Calculated properties

compound & system & method & remark & net Bader charge of the silicon atom in the ground state [e] & Bader charge of Si with the core hole (hole charge included) [e] \\
\hline
SiO₂(101) (α-cristobalite, 4.9 NH₂ nm⁻²) & surface Si atom (bonded to 4 O; 2.4 Å below the surface's top heavy atom; one of 4 alike) & r2SCAN on r2SCAN+rVV10 geometries & one of several forms of this termination; the surface is metastable, as it has a lower form & 3.24 & 3.52 \\